First-principles data

Within DFT-PBE, trigonal SnGe5 [P3m1, #156] (6 GPa) is found to have a change in volume of -8.602 %.

beta-Si3N4 [P63/m, #176] (15 GPa) was studied in DFT-r2SCAN, where its change in volume equals -5.190 %.

rhombohedral Li3BiS3 [R3c, #161] (5 GPa) was studied in DFT-PBEsol, where its change in volume equals -13.55 %.

Within DFT-PBE, trigonal Pb2SnSe3 [P-3m1, #164] (1 GPa) is found to have a change in volume of -2.010 %.

tetragonal PbZnSSe [P4/mmm, #123] (2 GPa) was studied in DFT-r2SCAN, where its change in volume equals -2.977 %.

Within DFT-PBEsol, tetragonal InGaAl2N4 [I-4, #82] (2.5 GPa) is found to have a change in volume of -1.341 %.

Within DFT-PBEsol, hexagonal TaNbN2 [P-6m2, #187] (3 GPa) is found to have a change in volume of -0.833 %.

rhombohedral In3Ga2P2As3 [R3m, #160] (2 GPa) was studied in DFT-r2SCAN, where its change in volume equals -2.793 %.